Computed values

A vacancy on the N sublattice in CdC4N2H4Cl2 in No. 12 was studied in r2SCAN+rVV10 with HSE06 band edges, where its number of unpaired electrons in the 0 charge state equals 1 and its number of unpaired electrons in the -1 charge state equals 0.00.
The (0001) surface of CaCu5-type YCu5 (YCu2-terminated, with 3 Cu beneath) was studied in r²SCAN, where its WF equals 4.1 eV.
Within r2SCAN+rVV10, Ge2Sb2S5 in No. 164 is found to have a minimum Ge–S interatomic distance of 2.48 Å and a minimum Sb–S interatomic distance of 2.65 Å.
Within r²SCAN, the (01-12) surface of EuBN2 in No. 167 (Eu-terminated, with N beneath) is found to have a μ_loc (topmost Eu atoms) of 6.32 μB.
Within HSE06, Ga on Si's site next to a vacancy of Si in diamond cubic Si in Fd-3m (remark: the host may rearrange around v_Si(-2)) is found to have a pairing energy (Fermi energy at the conduction band edge, isolated defects minus complex) of 0.37 eV.
A chemically disordered alloy of Ca0.125Sr0.875V3O7 in No. 62 was studied in r2SCAN+U, where its average Sr–O bond length equals 2.56 Å and its average Ca–O bond length equals 2.46 Å.
Cu on Sn's site in Cu2BeSnS4 in I-42m was studied in DD-RSH-CAM (remark: further charges may be stable), where its acceptor ionization energy (0/-1) equals 0.83 eV, its transition level ε(0/-1) measured down from the CBM equals 0.70 eV, its transition level ε(-1/-2) measured from the VBM equals 1.10 eV and its transition level ε(-1/-2) measured down from the CBM equals 0.44 eV.
The (0001) surface of Ca3Mg2Cu2Sb4 in No. 164 (Mg-terminated, with Sb beneath) was studied in r2SCAN+rVV10, where its outward relaxation of surface Mg atoms relative to the slab center equals -0.19 Å.
Within r2SCAN+rVV10 with HSE06 band edges, Hg vacancy in Cu2HgSiTe3Se in Cm (in the growth that favours it most) is found to have an energy of defect formation with the Fermi level at the gap centre of 0.68 eV.
The (101) surface of MgZnSi2P4 in No. 82 (terminated by half a plane of P, with Zn beneath) was studied in r²SCAN, where its WF equals 4.9 eV.
La on the Sr site in SrCuSbOSe2 in No. 11 was studied in r2SCAN with HSE06 band edges, where its zero-phonon transition energy for hole capture by the q = -1 defect equals 1.17 eV, its reorganization energy for hole capture by the q = -1 defect equals 0.44 eV, its average phonon energy ⟨ħω⟩ for hole trapping at a defect of charge -1 equals 20 meV, its lower limit of the Huang-Rhys parameter for hole capture at q = -1 equals 22.6, its ΔEb (classical, nonradiative hole capture, q = -1) equals 0.30 eV and its PL band maximum ħω_max for radiative capture of a VBM hole in charge state -1 equals 0.72 eV.
The (001) surface of Mg3RhPd2 in P4/mmm (ending in Pd over Mg and, on the other side, ending in Mg over Rh) was studied in r²SCAN, where its mean specific surface energy equals 1.49 J m-2 and its mean direction-averaged surface stress (tensile positive) equals 0.9 N/m.
A chemically disordered alloy of Rh0.5In1.5O3 in No. 167 was studied in r²SCAN, where its average In–O bond length equals 2.19 Å and its average Rh–O bond length equals 2.08 Å.
The (111) surface of full-Heusler Ru2MnGe (Ru-terminated, with Mn beneath) was studied in r²SCAN, where its WF equals 4.5 eV.
A F–Si defect pair (F_O–Si_In) in c-indium sesquioxide was studied in HSE06, where its pairing energy ((F_O–Si_In)^{••} formed from F_O^{•} + Si_In^{•}, isolated defects minus complex) equals 0.20 eV.
F on the Se site in HgGa4P4Se in No. 160 was studied in r2SCAN with HSE06 band edges, where its zero-phonon transition energy for hole capture by the q = 0 defect equals 1.03 eV, its reorganization energy for hole capture by the q = 0 defect equals 0.65 eV, its average phonon energy ⟨ħω⟩ for hole trapping at a defect of charge 0 equals 14 meV, its lower limit of the Huang-Rhys parameter for hole capture at q = 0 equals 46.1 and its ΔEb (classical, nonradiative hole capture, q = 0) equals 0.05 eV.
Within r2SCAN+rVV10 with HSE06 band edges, interstitial H in ordered MgSe0.75S0.25 in No. 31 (defect formation energy minimized over growth conditions) is found to have an energy of defect formation with the Fermi level at the gap centre of 2.05 eV.
Within r2SCAN with HSE06 band edges, Sb on the Ge site in Mg2GeSiN4 in No. 31 (defect formation energy minimized over growth conditions) is found to have a formation energy in the +1 charge state with the Fermi level at the valence band maximum of 0.14 eV, a formation energy in the 0 charge state with the Fermi level at the valence band maximum of 3.03 eV and a formation energy in the -1 charge state with the Fermi level at the valence band maximum of 6.27 eV.
The (10-10) surface of LaScGa2Al2 in No. 164 (GaAl-terminated, with LaSc beneath) was studied in r²SCAN, where its outward relaxation of surface Ga atoms relative to the slab center equals 0.00 Å and its outward relaxation of surface Al atoms relative to the slab center equals 0.09 Å.
Within r2SCAN+U, the (01-15) surface of BaNi2(AsO4)2 in R-3 (ending in O over O, from the bulk band edges) is found to have an electron affinity (EA) of 3.9 eV.
Within r²SCAN, a self-trapped hole polaron in ordered Mg0.25Zn0.75O in No. 31 (remark: no self-trapped carrier was found) is found to have a polaron stabilization energy of 0.00 eV.
Within r²SCAN, a chemically disordered alloy of V0.75Nb0.25Al3 in No. 139 is found to have a formation energy of -0.4 eV/atom.
Pm on the Te site in Ge(TeO3)2 in No. 14 was studied in r2SCAN with HSE06 band edges (remark: further charges may be stable), where its PL FWHM (300 K, electron capture, initial charge 0) equals 0.67 eV.
Mg on Lu's site in Lu3Ga5O12 in Ia-3d was studied in HSE06 (remark: further charges may be stable), where its acceptor ionization energy (0/-1) equals 0.86 eV and its transition level ε(0/-1) measured down from the CBM equals 4.34 eV.